Calculated properties

bare silicon (001) surface with a 2×1 reconstruction, band of the rock of SbH2 bonded to Si (one mode per cell) at the reacting site after the step SbH3(g) → SbH2* + H* (at the two atoms of one dimer (bare Si and bare Si)), computational cell 2.4 nm² in area by DFT (PBEsol) (remark: not checked against measurements; the product may have lower forms) => I_IR per cell (E ⊥ surface) 6.7 km/mol
OH-terminated amorphous SiO2 (4.1 OH nm⁻²), band of the bend of CH bonded to two C (the 4th highest in wavenumber of 6 such; 2 modes per cell) at the reacting site after the step O-H* + SiPh(OMe)3 → O-SiPh(OMe)2* + MeOH, computational cell 1.5 nm² in area by DFT (PBEsol) (remark: not checked against measurements; one small patch, and a learned potential made the glass; the product may have lower forms) => I_IR per cell (E ⊥ surface) 1.7 km/mol